Simulation summary

[MACE-MPA-0 (machine-learned potential)] Pd3Au4Bi in I4/mmm, neutral Pd vacancy (next to 8 Au and 4 Bi), 32-atom cell, from the pure elements: E_form = 0.3 eV
[mBEEF] Tl2PdCuF6 in I4/mmm, no. 139, neutral fluorine monovacancy, 30-atom host supercell, chemical potentials taken from the elemental phases (remark: doubtful: it includes the strain energy of another functional's geometry): E_form = 2.6 eV
[MACE-MPA-0 (machine-learned potential)] Ru2RhNi2Al5 in P4mm, neutral Ru vacancy (8-fold site), 40-atom cell, from the pure elements: E_form = 1.3 eV
[PET-OMat-S (machine-learned potential)] ScNi2P2 in P-3m1, no. 164, neutral interstitial phosphorus, 30-atom host supercell, chemical potentials taken from the elemental phases: E_form = 1.8 eV
[r²SCAN] MgCu2SnSe4 in I-42m, neutral Sn vacancy, 32-atom cell, from the pure elements: E_form = 3.4 eV
[BLYP+D3] CdZn6Te7 in R3m, no. 160, neutral tellurium monovacancy (site 5 of 7), 42-atom host supercell, chemical potentials taken from the elemental phases (remark: doubtful: it includes the strain energy of another functional's geometry): E_form = 3.0 eV
[MACE-MPA-0 (machine-learned potential)] YRu6P4 in P-6m2, no. 187, neutral ruthenium monovacancy (11-fold site), 33-atom host supercell, chemical potentials taken from the elemental phases: E_form = 1.6 eV
[PET-OMat-S (machine-learned potential)] SrMg6Ga2 in P4/mmm, neutral Sr vacancy, 36-atom cell, from the pure elements: E_form = 2.7 eV